Task: estimate the MACE-MPA-0 (machine-learned potential) result for HfFeIr$_{2}$Co$_{2}$AlGa (space group #6) (periodic 2/2 multilayer).
Answer: formation energy from the elements -0.51 eV/atom

Q: What does hybrid DFT (HSE06) give for MoFePt$_{2}$ (space group #123) (remark: doubtful: it includes the strain energy of another functional's geometry)?
A: The formation energy from the elements is -0.43 eV/atom.

Task: estimate the DFT-LDA result for HfZrCu$_{2}$Ga$_{2}$ (space group #187) (periodic 2/2 multilayer).
Answer: formation energy from the elements -0.45 eV/atom

Q: What does hybrid DFT (HSE06) give for Sr$_{2}$AlInBi$_{4}$ (space group #51) (periodic 2/2 multilayer)?
A: The formation energy from the elements is -0.39 eV/atom.

Q: What does DFT (PBEsol) give for Mg2Zn2SSe3 (space group Cm)?
A: The formation energy from the elements is -0.97 eV/atom.

Q: What does DFT (r2SCAN) give for CsKTlGaPb$_{2}$ (space group #25) (periodic 1/1 multilayer)?
A: The formation energy from the elements is -0.19 eV/atom.

Q: What does PET-OMAD-S (machine-learned potential) give for Cd$_{2}$TaN$_{3}$ (space group #36)?
A: The formation energy from the elements is -0.34 eV/atom.

Task: estimate the DFT (PBEsol) result for RuCo (space group #51).
Answer: formation energy from the elements 0.08 eV/atom

Q: What does DFT (PBEsol) give for Na$_{2}$SrS$_{2}$ (space group #164)?
A: The formation energy from the elements is -1.50 eV/atom.

Q: What does DFT-LDA give for Sc$_{2}$Hf$_{4}$AsP (space group #38) (periodic 1/1 multilayer) (remark: doubtful: it includes the strain energy of another functional's geometry)?
A: The formation energy from the elements is -0.73 eV/atom.

Q: What does DFT (r2SCAN) give for BaPt$_{2}$BiSb (space group #11)?
A: The formation energy from the elements is -0.81 eV/atom.

Q: What does r2SCAN-L give for HfTiNi$_{3}$CuGa$_{2}$ (space group #156) (periodic 2/2 multilayer) (remark: doubtful: it includes the strain energy of another functional's geometry)?
A: The formation energy from the elements is -0.48 eV/atom.

Task: estimate the DFT (PBEsol) result for L12 VCo$_{3}$.
Answer: formation energy from the elements -0.22 eV/atom

Q: What does optPBE-vdW give for CaCuAuSn$_{2}$ (space group #13) (periodic 2/2 multilayer) (remark: doubtful: it includes the strain energy of another functional's geometry)?
A: The formation energy from the elements is -0.38 eV/atom.

Q: What does DFT (r2SCAN) give for MgAu$_{2}$Ga (space group #194)?
A: The formation energy from the elements is -0.45 eV/atom.

Q: What does DFT (PBEsol) give for MgGeSbAs (space group I212121) (1 + 1 superlattice)?
A: The formation energy from the elements is -0.11 eV/atom.